HSE06 hybrid DFT run on TaVSn (Imma, no. 74) finished: density of states within about 0.4 eV of the Fermi level = 0.426 states/eV per atom